First-principles data

With r²SCAN+rVV10, we obtain for the reaction PH3(g) → PH2* + H* (dissociative adsorption; PH2 goes to the Ga atom and H to the As atom) at two bonded surface atoms (bare Ga and bare As) on clean Al0.5Ga0.5As(110) (1.36 nm² cell) (remark: one random arrangement of the alloy) a Bader charge of the reacting As atom at the transition state of -0.61 e, a Bader charge of the reacting Ga atom at the transition state of 0.76 e, a Bader charge of the reacting P atom at the transition state of 0.81 e and a Bader charge of the reacting H atom at the transition state of 0.02 e.